Formula	System	Theory	Remark	(+/0) charge transition level below the CBM [eV]	experimental value
beta-silicon carbide	As substitutional on C	r²SCAN with HSE06 band edges	further charges may be stable	0.04	SiC (4H, P63mc): defect level below the conduction band = 66.8 meV (for As, donor, hexagonal site)